Relaxed structures from a DFT study of a neutral Pb atom on Si's site in clean Si(001)-2×1, strained by +3.0% in its plane

They can include metastable forms and reference structures, such as a clean host or a free molecule. Learned potentials proposed many of the starting structures, and made any amorphous part.

A slab (H32PbSi223), relaxed in r2SCAN+rVV10 with the first 64 atoms held:
256
Lattice="15.836 0 0 0 15.836 0 0 0 30" pbc="T T F"
H 1.154 1.98 6
H 2.805 1.98 6
H 5.113 1.98 6
H 6.764 1.98 6
H 9.072 1.98 6
H 10.723 1.98 6
H 13.031 1.98 6
H 14.682 1.98 6
H 1.154 5.939 6
H 2.805 5.939 6
H 5.113 5.939 6
H 6.764 5.939 6
H 9.072 5.939 6
H 10.723 5.939 6
H 13.031 5.939 6
H 14.682 5.939 6
H 1.154 9.898 6
H 2.805 9.898 6
H 5.113 9.898 6
H 6.764 9.898 6
H 9.072 9.898 6
H 10.723 9.898 6
H 13.031 9.898 6
H 14.682 9.898 6
H 1.154 13.857 6
H 2.805 13.857 6
H 5.113 13.857 6
H 6.764 13.857 6
H 9.072 13.857 6
H 10.723 13.857 6
H 13.031 13.857 6
H 14.682 13.857 6
Si 0 1.98 6.942
Si 3.959 1.98 6.942
Si 7.918 1.98 6.942
Si 11.877 1.98 6.942
Si 0 5.939 6.942
Si 3.959 5.939 6.942
Si 7.918 5.939 6.942
Si 11.877 5.939 6.942
Si 0 9.898 6.942
Si 3.959 9.898 6.942
Si 7.918 9.898 6.942
Si 11.877 9.898 6.942
Si 0 13.857 6.942
Si 3.959 13.857 6.942
Si 7.918 13.857 6.942
Si 11.877 13.857 6.942
Si 0 0 8.273
Si 3.959 0 8.273
Si 7.918 0 8.273
Si 11.877 0 8.273
Si 0 3.959 8.273
Si 3.959 3.959 8.273
Si 7.918 3.959 8.273
Si 11.877 3.959 8.273
Si 0 7.918 8.273
Si 3.959 7.918 8.273
Si 7.918 7.918 8.273
Si 11.877 7.918 8.273
Si 0 11.877 8.273
Si 3.959 11.877 8.273
Si 7.918 11.877 8.273
Si 11.877 11.877 8.273
Si 1.979 0 9.597
Si 5.938 0 9.604
Si 9.897 0 9.597
Si 13.856 0.001 9.603
Si 1.98 3.959 9.597
Si 5.939 3.959 9.605
Si 9.898 3.959 9.597
Si 13.857 3.959 9.605
Si 1.979 7.918 9.597
Si 5.938 7.918 9.605
Si 9.897 7.918 9.597
Si 13.856 7.918 9.605
Si 1.98 11.877 9.597
Si 5.939 11.877 9.604
Si 9.898 11.877 9.597
Si 13.857 11.876 9.603
Si 1.98 1.98 10.923
Si 5.939 1.98 10.935
Si 9.897 1.98 10.922
Si 13.857 1.98 10.936
Si 1.98 5.938 10.922
Si 5.938 5.938 10.936
Si 9.897 5.939 10.922
Si 13.856 5.938 10.936
Si 1.98 9.897 10.922
Si 5.938 9.897 10.935
Si 9.897 9.897 10.923
Si 13.856 9.897 10.936
Si 1.979 13.857 10.922
Si 5.939 13.857 10.934
Si 9.898 13.857 10.922
Si 13.857 13.857 10.93
Si 0.009 1.98 12.258
Si 3.951 1.98 12.257
Si 7.926 1.98 12.257
Si 11.868 1.98 12.258
Si 0.008 5.938 12.257
Si 3.951 5.939 12.258
Si 7.926 5.938 12.258
Si 11.869 5.939 12.257
Si 0.009 9.897 12.258
Si 3.951 9.897 12.257
Si 7.926 9.897 12.257
Si 11.868 9.897 12.258
Si 0.005 13.856 12.252
Si 3.952 13.857 12.256
Si 7.925 13.856 12.256
Si 11.872 13.857 12.252
Si 3.952 0 13.585
Si 7.932 -0.001 13.584
Si 0.008 3.96 13.587
Si 3.945 3.959 13.586
Si 7.926 3.959 13.587
Si 11.862 3.96 13.586
Si 0.015 7.917 13.586
Si 3.951 7.918 13.587
Si 7.932 7.918 13.586
Si 11.868 7.917 13.587
Si 0.005 11.879 13.582
Si 3.945 11.878 13.584
Si 7.925 11.877 13.585
Si 11.865 11.88 13.582
Si 0.012 15.833 13.582
Si 11.872 15.834 13.582
Si 5.944 -0.001 14.889
Si 13.861 0.002 14.889
Si 1.977 3.96 14.942
Si 5.934 3.959 14.889
Si 9.893 3.959 14.942
Si 13.851 3.96 14.889
Si 1.984 7.918 14.942
Si 5.943 7.918 14.889
Si 9.9 7.917 14.942
Si 13.862 7.917 14.888
Si 1.972 11.883 14.932
Si 5.934 11.878 14.889
Si 9.896 11.881 14.933
Si 13.852 11.875 14.889
Si 1.981 15.832 14.933
Si 9.905 15.83 14.932
Si 5.939 1.979 16.206
Si 13.857 1.983 16.207
Si 5.938 5.939 16.207
Si 13.856 5.939 16.207
Si 5.938 9.898 16.205
Si 13.856 9.894 16.207
Si 5.939 13.857 16.21
Si 13.856 13.856 16.203
Si 1.973 1.972 16.271
Si 9.906 1.97 16.269
Si 1.983 5.939 16.286
Si 9.894 5.938 16.286
Si 1.971 9.907 16.269
Si 9.904 9.905 16.271
Si 1.983 13.857 16.279
Si 9.894 13.856 16.279
Si 3.988 1.969 17.559
Si 7.891 1.967 17.557
Si 11.917 1.981 17.572
Si 15.797 1.983 17.573
Si 4.006 5.94 17.58
Si 7.871 5.937 17.58
Si 11.916 5.939 17.573
Si 15.797 5.938 17.573
Si 3.986 9.91 17.557
Si 7.889 9.909 17.558
Si 11.916 9.894 17.573
Si 15.796 9.896 17.571
Si 4.002 13.857 17.579
Si 7.875 13.856 17.579
Si 11.914 13.855 17.565
Si 15.799 13.858 17.565
Si 3.993 0.002 18.909
Si 7.838 0.001 18.907
Si 15.761 -0.001 18.892
Si 4.026 3.94 18.885
Si 7.904 3.937 18.886
Si 11.954 3.963 18.901
Si 15.81 3.963 18.908
Si 3.973 7.94 18.886
Si 7.851 7.937 18.884
Si 11.903 7.914 18.908
Si 15.759 7.914 18.901
Si 4.039 11.876 18.906
Si 7.884 11.875 18.909
Si 11.952 11.877 18.892
Si 15.807 11.88 18.893
Si 11.906 15.833 18.893
Si 1.948 0.008 20.105
Si 9.869 -0.001 20.105
Si 2.015 3.971 20.122
Si 9.933 3.963 20.119
Si 1.944 7.914 20.12
Si 9.861 7.906 20.122
Si 2.009 11.878 20.104
Si 9.929 11.869 20.104
Si 5.97 3.814 20.279
Si 13.885 3.961 20.349
Si 13.828 7.916 20.349
Si 5.907 8.063 20.279
Si 13.885 11.885 20.332
Si 13.828 15.828 20.332
Si 5.966 11.892 20.372
Si 5.911 15.821 20.372
Si 1.978 1.985 21.401
Si 9.916 1.976 21.397
Si 1.939 5.944 21.438
Si 9.936 5.932 21.437
Si 1.961 9.901 21.397
Si 9.899 9.892 21.401
Si 1.976 13.861 21.393
Si 9.901 13.852 21.393
Si 13.857 1.966 21.704
Si 13.857 5.939 21.738
Si 13.856 9.911 21.705
Si 5.938 13.857 21.744
Si 13.856 13.856 21.719
Si 5.938 1.947 21.759
Si 5.939 9.93 21.759
Pb 5.938 5.939 21.873
Si 0.111 1.879 22.898
Si 8.083 1.913 22.931
Si 11.775 2.066 22.911
Si 11.787 5.832 22.946
Si 0.089 6.045 22.947
Si 0.102 9.811 22.911
Si 3.795 9.965 22.931
Si 11.766 9.998 22.898
Si 3.821 13.756 22.924
Si 11.753 13.751 22.912
Si 0.124 13.961 22.911
Si 8.056 13.957 22.924
Si 3.805 2.084 22.952
Si 8.071 9.793 22.952
Si 3.611 5.805 23.134
Si 8.266 6.072 23.135
Si 0.986 11.881 23.628
Si 8.943 11.879 23.63
Si 2.934 15.833 23.63
Si 10.892 15.832 23.627
Si 0.94 3.946 23.671
Si 9.044 3.949 23.737
Si 2.834 7.929 23.736
Si 10.935 7.93 23.669
Si 0.711 0.006 24.261
Si 8.676 0.01 24.252
Si 11.276 3.927 24.313
Si 0.603 7.95 24.314
Si 3.203 11.868 24.255
Si 11.166 11.87 24.261
Si 3.126 3.878 24.423
Si 8.749 7.999 24.425

A slab (H32PbSi223), relaxed in r2SCAN+rVV10 with the first 64 atoms held:
256
Lattice="15.836 0 0 0 15.836 0 0 0 30" pbc="T T F"
H 1.154 1.98 6
H 2.805 1.98 6
H 5.113 1.98 6
H 6.764 1.98 6
H 9.072 1.98 6
H 10.723 1.98 6
H 13.031 1.98 6
H 14.682 1.98 6
H 1.154 5.939 6
H 2.805 5.939 6
H 5.113 5.939 6
H 6.764 5.939 6
H 9.072 5.939 6
H 10.723 5.939 6
H 13.031 5.939 6
H 14.682 5.939 6
H 1.154 9.898 6
H 2.805 9.898 6
H 5.113 9.898 6
H 6.764 9.898 6
H 9.072 9.898 6
H 10.723 9.898 6
H 13.031 9.898 6
H 14.682 9.898 6
H 1.154 13.857 6
H 2.805 13.857 6
H 5.113 13.857 6
H 6.764 13.857 6
H 9.072 13.857 6
H 10.723 13.857 6
H 13.031 13.857 6
H 14.682 13.857 6
Si 0 1.98 6.942
Si 3.959 1.98 6.942
Si 7.918 1.98 6.942
Si 11.877 1.98 6.942
Si 0 5.939 6.942
Si 3.959 5.939 6.942
Si 7.918 5.939 6.942
Si 11.877 5.939 6.942
Si 0 9.898 6.942
Si 3.959 9.898 6.942
Si 7.918 9.898 6.942
Si 11.877 9.898 6.942
Si 0 13.857 6.942
Si 3.959 13.857 6.942
Si 7.918 13.857 6.942
Si 11.877 13.857 6.942
Si 0 0 8.273
Si 3.959 0 8.273
Si 7.918 0 8.273
Si 11.877 0 8.273
Si 0 3.959 8.273
Si 3.959 3.959 8.273
Si 7.918 3.959 8.273
Si 11.877 3.959 8.273
Si 0 7.918 8.273
Si 3.959 7.918 8.273
Si 7.918 7.918 8.273
Si 11.877 7.918 8.273
Si 0 11.877 8.273
Si 3.959 11.877 8.273
Si 7.918 11.877 8.273
Si 11.877 11.877 8.273
Si 1.98 0.002 9.595
Si 5.939 0 9.605
Si 9.898 0 9.597
Si 13.857 0 9.605
Si 1.979 3.959 9.596
Si 5.938 3.959 9.605
Si 9.897 3.959 9.597
Si 13.856 3.959 9.605
Si 1.98 7.918 9.596
Si 5.939 7.918 9.605
Si 9.898 7.918 9.597
Si 13.857 7.918 9.605
Si 1.979 11.875 9.595
Si 5.938 11.877 9.605
Si 9.897 11.877 9.597
Si 13.856 11.877 9.605
Si 1.98 1.981 10.921
Si 5.938 1.98 10.937
Si 9.897 1.98 10.922
Si 13.857 1.98 10.936
Si 1.98 5.939 10.92
Si 5.938 5.938 10.937
Si 9.898 5.939 10.922
Si 13.857 5.939 10.937
Si 1.979 9.896 10.921
Si 5.938 9.897 10.936
Si 9.898 9.897 10.922
Si 13.857 9.897 10.937
Si 1.98 13.856 10.915
Si 5.938 13.856 10.936
Si 9.898 13.857 10.921
Si 13.857 13.857 10.936
Si 0.009 1.98 12.257
Si 3.95 1.981 12.257
Si 7.926 1.979 12.258
Si 11.868 1.98 12.258
Si 0.01 5.938 12.256
Si 3.949 5.939 12.256
Si 7.927 5.938 12.258
Si 11.868 5.939 12.258
Si 0.009 9.896 12.257
Si 3.95 9.897 12.257
Si 7.927 9.897 12.258
Si 11.869 9.898 12.258
Si 0.013 13.858 12.252
Si 3.946 13.855 12.252
Si 7.927 13.856 12.256
Si 11.868 13.857 12.256
Si 0.012 0 13.583
Si 7.925 -0.001 13.586
Si 11.861 0 13.585
Si 0.016 3.959 13.585
Si 3.949 3.962 13.587
Si 7.933 3.959 13.586
Si 11.868 3.96 13.587
Si 0.01 7.915 13.587
Si 3.943 7.918 13.585
Si 7.927 7.917 13.587
Si 11.862 7.918 13.586
Si 0.022 11.88 13.579
Si 3.947 11.877 13.583
Si 7.934 11.877 13.585
Si 11.87 11.878 13.586
Si 3.937 15.833 13.579
Si 1.975 0.001 14.944
Si 9.893 0 14.943
Si 1.982 3.96 14.944
Si 5.942 3.96 14.887
Si 9.901 3.958 14.944
Si 13.862 3.959 14.887
Si 1.977 7.918 14.944
Si 5.933 7.918 14.887
Si 9.894 7.919 14.944
Si 13.852 7.917 14.887
Si 1.984 11.876 14.944
Si 5.94 11.879 14.88
Si 9.902 11.877 14.943
Si 13.87 11.886 14.875
Si 5.925 15.827 14.875
Si 13.855 15.834 14.88
Si 5.921 1.969 16.185
Si 13.861 1.975 16.196
Si 5.94 5.94 16.208
Si 13.855 5.937 16.208
Si 5.934 9.902 16.196
Si 13.874 9.908 16.185
Si 5.934 13.854 16.2
Si 13.861 13.859 16.2
Si 1.977 1.982 16.287
Si 9.893 1.98 16.286
Si 1.979 5.939 16.286
Si 9.897 5.939 16.284
Si 1.982 9.895 16.287
Si 9.902 9.897 16.286
Si 1.98 13.857 16.284
Si 9.897 13.857 16.284
Si 7.85 1.963 17.549
Si 11.945 9.914 17.549
Si 4 1.979 17.575
Si 11.928 1.97 17.564
Si 15.789 1.981 17.575
Si 4.002 5.934 17.576
Si 7.881 5.942 17.578
Si 11.914 5.935 17.578
Si 15.793 5.943 17.576
Si 4.006 9.896 17.575
Si 7.867 9.907 17.564
Si 15.794 9.898 17.574
Si 4.001 13.854 17.572
Si 7.871 13.855 17.567
Si 11.924 13.858 17.567
Si 15.794 13.86 17.572
Si 15.8 0.002 18.904
Si 7.791 3.941 18.871
Si 11.919 3.945 18.901
Si 3.992 3.958 18.911
Si 15.747 3.965 18.9
Si 4.048 7.912 18.9
Si 7.876 7.931 18.901
Si 12.003 7.936 18.871
Si 15.803 7.919 18.911
Si 3.995 11.875 18.905
Si 7.842 11.879 18.901
Si 11.924 11.881 18.896
Si 15.757 11.879 18.898
Si 4.038 15.834 18.898
Si 7.871 15.832 18.896
Si 11.953 15.834 18.901
Si 9.829 3.743 19.991
Si 9.966 8.133 19.992
Si 2.011 0.001 20.101
Si 1.941 3.956 20.099
Si 2.018 7.921 20.099
Si 1.948 11.876 20.101
Si 9.881 11.91 20.091
Si 9.914 15.802 20.091
Si 5.961 -0.001 20.356
Si 13.88 0.002 20.356
Si 5.904 3.959 20.381
Si 13.829 3.965 20.375
Si 5.966 7.912 20.375
Si 13.891 7.918 20.381
Si 5.915 11.876 20.356
Si 13.834 11.878 20.356
Si 9.878 1.893 21.406
Si 1.976 1.979 21.396
Si 1.98 5.939 21.381
Pb 9.898 5.937 21.432
Si 1.984 9.898 21.397
Si 9.917 9.984 21.406
Si 1.98 13.856 21.392
Si 9.898 13.856 21.394
Si 5.94 1.972 21.746
Si 13.853 1.983 21.735
Si 5.942 9.894 21.735
Si 13.855 9.905 21.746
Si 5.941 13.855 21.735
Si 13.854 13.859 21.735
Si 5.897 5.943 21.783
Si 13.897 5.935 21.783
Si 3.824 1.88 22.925
Si 11.731 1.955 22.892
Si 0.128 2.076 22.924
Si 0.17 5.84 22.922
Si 3.789 6.039 22.923
Si 3.831 9.801 22.925
Si 8.064 9.923 22.892
Si 0.135 9.998 22.925
Si 8.054 13.744 22.914
Si 0.131 13.759 22.918
Si 3.828 13.954 22.918
Si 11.741 13.97 22.914
Si 8.04 2.079 22.953
Si 11.755 9.799 22.953
Si 7.819 5.839 23.237
Si 11.976 6.04 23.238
Si 1.008 -0.001 23.634
Si 8.907 0.003 23.636
Si 2.941 3.951 23.644
Si 1.018 7.927 23.644
Si 2.951 11.878 23.635
Si 10.888 11.876 23.637
Si 10.932 4.04 23.731
Si 8.863 7.838 23.732
Si 11.136 0.043 24.236
Si 8.659 11.835 24.236
Si 0.723 3.954 24.281
Si 3.237 7.924 24.283
Si 0.729 11.88 24.275
Si 3.23 15.833 24.274
Si 8.633 3.913 24.408
Si 11.162 7.965 24.408

A slab (H32PbSi223), relaxed in r2SCAN+rVV10 with the first 64 atoms held:
256
Lattice="15.836 0 0 0 15.836 0 0 0 30" pbc="T T F"
H 1.154 1.98 6
H 2.805 1.98 6
H 5.113 1.98 6
H 6.764 1.98 6
H 9.072 1.98 6
H 10.723 1.98 6
H 13.031 1.98 6
H 14.682 1.98 6
H 1.154 5.939 6
H 2.805 5.939 6
H 5.113 5.939 6
H 6.764 5.939 6
H 9.072 5.939 6
H 10.723 5.939 6
H 13.031 5.939 6
H 14.682 5.939 6
H 1.154 9.898 6
H 2.805 9.898 6
H 5.113 9.898 6
H 6.764 9.898 6
H 9.072 9.898 6
H 10.723 9.898 6
H 13.031 9.898 6
H 14.682 9.898 6
H 1.154 13.857 6
H 2.805 13.857 6
H 5.113 13.857 6
H 6.764 13.857 6
H 9.072 13.857 6
H 10.723 13.857 6
H 13.031 13.857 6
H 14.682 13.857 6
Si 0 1.98 6.942
Si 3.959 1.98 6.942
Si 7.918 1.98 6.942
Si 11.877 1.98 6.942
Si 0 5.939 6.942
Si 3.959 5.939 6.942
Si 7.918 5.939 6.942
Si 11.877 5.939 6.942
Si 0 9.898 6.942
Si 3.959 9.898 6.942
Si 7.918 9.898 6.942
Si 11.877 9.898 6.942
Si 0 13.857 6.942
Si 3.959 13.857 6.942
Si 7.918 13.857 6.942
Si 11.877 13.857 6.942
Si 0 0 8.273
Si 3.959 0 8.273
Si 7.918 0 8.273
Si 11.877 0 8.273
Si 0 3.959 8.273
Si 3.959 3.959 8.273
Si 7.918 3.959 8.273
Si 11.877 3.959 8.273
Si 0 7.918 8.273
Si 3.959 7.918 8.273
Si 7.918 7.918 8.273
Si 11.877 7.918 8.273
Si 0 11.877 8.273
Si 3.959 11.877 8.273
Si 7.918 11.877 8.273
Si 11.877 11.877 8.273
Si 1.979 0.002 9.595
Si 5.938 0 9.605
Si 9.897 0 9.597
Si 13.856 0 9.605
Si 1.98 3.959 9.596
Si 5.939 3.959 9.605
Si 9.898 3.959 9.597
Si 13.857 3.959 9.605
Si 1.979 7.918 9.596
Si 5.938 7.918 9.605
Si 9.897 7.918 9.597
Si 13.856 7.918 9.605
Si 1.98 11.875 9.595
Si 5.939 11.877 9.605
Si 9.898 11.877 9.597
Si 13.857 11.877 9.605
Si 1.979 1.981 10.921
Si 5.939 1.98 10.937
Si 9.898 1.98 10.922
Si 13.857 1.98 10.937
Si 1.98 5.938 10.92
Si 5.938 5.939 10.937
Si 9.898 5.938 10.922
Si 13.857 5.938 10.937
Si 1.98 9.896 10.921
Si 5.938 9.897 10.937
Si 9.897 9.897 10.922
Si 13.857 9.897 10.937
Si 1.979 13.857 10.915
Si 5.938 13.857 10.936
Si 9.898 13.857 10.921
Si 13.857 13.856 10.936
Si 0.009 1.981 12.257
Si 3.95 1.981 12.257
Si 7.927 1.98 12.258
Si 11.869 1.979 12.258
Si 0.01 5.938 12.256
Si 3.949 5.939 12.256
Si 7.927 5.938 12.258
Si 11.868 5.939 12.258
Si 0.009 9.896 12.257
Si 3.95 9.896 12.257
Si 7.926 9.898 12.258
Si 11.868 9.897 12.258
Si 0.013 13.854 12.252
Si 3.946 13.859 12.252
Si 7.927 13.856 12.256
Si 11.868 13.857 12.256
Si 3.947 0 13.583
Si 7.934 0 13.585
Si 11.87 -0.001 13.586
Si 0.01 3.961 13.587
Si 3.943 3.96 13.585
Si 7.927 3.959 13.588
Si 11.862 3.959 13.586
Si 0.016 7.917 13.585
Si 3.949 7.916 13.587
Si 7.933 7.918 13.586
Si 11.868 7.918 13.588
Si 0.012 11.877 13.583
Si 3.937 11.881 13.578
Si 7.925 11.878 13.586
Si 11.861 11.877 13.585
Si 0.022 15.832 13.578
Si 1.984 0.001 14.944
Si 9.902 0 14.943
Si 1.977 3.96 14.944
Si 5.933 3.959 14.887
Si 9.894 3.958 14.943
Si 13.852 3.96 14.887
Si 1.982 7.917 14.944
Si 5.943 7.917 14.887
Si 9.901 7.919 14.943
Si 13.862 7.918 14.887
Si 1.976 11.876 14.944
Si 5.925 11.886 14.875
Si 9.893 11.877 14.943
Si 13.855 11.879 14.88
Si 5.94 15.834 14.88
Si 13.87 15.827 14.875
Si 5.933 1.975 16.195
Si 13.873 1.969 16.185
Si 5.94 5.937 16.209
Si 13.855 5.94 16.209
Si 5.921 9.908 16.185
Si 13.862 9.902 16.195
Si 5.934 13.859 16.2
Si 13.861 13.854 16.2
Si 1.981 1.982 16.287
Si 9.902 1.98 16.286
Si 1.98 5.938 16.286
Si 9.898 5.938 16.284
Si 1.978 9.895 16.287
Si 9.893 9.897 16.286
Si 1.98 13.856 16.283
Si 9.897 13.856 16.284
Si 11.945 1.962 17.55
Si 7.85 9.915 17.549
Si 4.005 1.981 17.574
Si 7.867 1.971 17.564
Si 15.794 1.98 17.574
Si 4.002 5.942 17.576
Si 7.881 5.936 17.578
Si 11.914 5.941 17.578
Si 15.793 5.935 17.576
Si 4.001 9.897 17.574
Si 11.928 9.906 17.564
Si 15.79 9.896 17.574
Si 4 13.859 17.573
Si 7.87 13.859 17.567
Si 11.925 13.854 17.567
Si 15.795 13.854 17.573
Si 3.995 0.002 18.905
Si 15.757 -0.001 18.898
Si 7.876 3.945 18.901
Si 12.003 3.94 18.872
Si 4.048 3.964 18.9
Si 15.803 3.959 18.911
Si 3.992 7.918 18.911
Si 7.792 7.937 18.871
Si 11.919 7.932 18.901
Si 15.747 7.913 18.9
Si 4.038 11.878 18.898
Si 7.871 11.881 18.896
Si 11.953 11.879 18.9
Si 15.8 11.875 18.905
Si 7.842 15.834 18.9
Si 11.924 15.832 18.896
Si 9.965 3.743 19.993
Si 9.83 8.135 19.992
Si 1.947 0.001 20.101
Si 2.018 3.955 20.099
Si 1.941 7.921 20.099
Si 2.012 11.876 20.101
Si 9.915 11.911 20.09
Si 9.88 15.802 20.09
Si 5.915 0.001 20.355
Si 13.834 -0.002 20.356
Si 5.966 3.965 20.375
Si 13.891 3.959 20.382
Si 5.905 7.917 20.381
Si 13.829 7.912 20.375
Si 5.961 11.878 20.356
Si 13.88 11.876 20.355
Si 9.917 1.892 21.407
Si 1.983 1.979 21.397
Si 1.98 5.938 21.38
Pb 9.898 5.94 21.43
Si 1.976 9.897 21.397
Si 9.878 9.985 21.407
Si 1.98 13.856 21.392
Si 9.898 13.857 21.394
Si 5.942 1.982 21.735
Si 13.856 1.972 21.747
Si 5.94 9.904 21.747
Si 13.853 9.894 21.735
Si 5.942 13.858 21.735
Si 13.853 13.854 21.735
Si 5.897 5.934 21.783
Si 13.898 5.943 21.783
Si 0.135 1.88 22.926
Si 8.063 1.952 22.893
Si 3.832 2.077 22.924
Si 3.788 5.839 22.922
Si 0.171 6.037 22.922
Si 0.128 9.8 22.924
Si 11.732 9.924 22.892
Si 3.825 9.997 22.926
Si 11.741 13.744 22.915
Si 3.828 13.76 22.919
Si 0.131 13.953 22.919
Si 8.054 13.968 22.915
Si 11.755 2.078 22.953
Si 8.041 9.798 22.953
Si 11.976 5.838 23.237
Si 7.82 6.038 23.236
Si 2.952 0 23.635
Si 10.887 0.002 23.639
Si 1.019 3.95 23.645
Si 2.941 7.926 23.645
Si 1.007 11.878 23.634
Si 8.908 11.874 23.638
Si 8.862 4.037 23.731
Si 10.935 7.839 23.732
Si 8.658 0.041 24.241
Si 11.138 11.835 24.24
Si 3.238 3.954 24.284
Si 0.722 7.923 24.283
Si 3.23 11.881 24.274
Si 0.729 15.832 24.275
Si 11.161 3.913 24.405
Si 8.635 7.963 24.405
